the reaction NH3* → NH2* + H* on Mo(321) precovered with 9.0 CO per nm² (1.11 nm² cell) was studied in rev-vdW-DF2 (remark: the layer has a lower arrangement that the search missed; the search may have missed a lower arrangement of the layer), where its d(N–H) at the transition state for the bond being cleaved equals 1.43 Å, its absolute value of the transition-state imaginary frequency, frozen slab equals 1274 cm^-1, its net Bader charge of the adsorbate at the transition state equals -0.14 e and its E_ZPE(TS) − E_ZPE(IS) equals -0.16 eV.
NH3* → NH2* + H* on Ru(0001) precovered with 2.9 CH2CHCH2/nm² (1.02 nm² surface supercell) was studied in rev-vdW-DF2, where its d(N–H) at the transition state for the bond being cleaved equals 1.55 Å, its absolute value of the transition-state imaginary frequency, frozen slab equals 1083 cm^-1, its net Bader charge of the adsorbate at the transition state equals -0.31 e and its E_ZPE(TS) − E_ZPE(IS) equals -0.28 eV.
Within rev-vdW-DF2, the reaction NH2(a) + O(a) → NH(a) + OH(a) on Al-terminated (110) D0₂₃-ZrAl3 is found to have a d(N–H) at the transition state for the bond being cleaved of 1.42 Å, a transition-state H–O distance for the bond being formed of 1.17 Å, an absolute value of the transition-state imaginary frequency, frozen slab of 1006 cm^-1, a net Bader charge of the adsorbate at the transition state of -2.54 e and an E_ZPE(TS) − E_ZPE(IS) of -0.17 eV.
Within rev-vdW-DF2, *CH3NH2 → *CH3NH + *H over Pt(111) is found to have a d(N–H) at the transition state for the bond being cleaved of 1.90 Å, an absolute value of the transition-state imaginary frequency, frozen slab of 404 cm^-1, a net Bader charge of the adsorbate at the transition state of 0.03 e and an E_ZPE(TS) − E_ZPE(IS) of -0.23 eV.
hydrogenation of the surface acac ligand to Hacac* by NH3*, leaving NH2*, on Rh(100) (Hacac: acetylacetone (enol), acac: acetylacetonate) was studied in rev-vdW-DF2, where its d(N–H) at the transition state for the bond being cleaved equals 1.74 Å, its transition-state O–H distance for the bond being formed equals 1.03 Å, its absolute value of the transition-state imaginary frequency, frozen slab equals 212 cm^-1, its net Bader charge of the adsorbate at the transition state equals -0.69 e and its E_ZPE(TS) − E_ZPE(IS) equals -0.06 eV.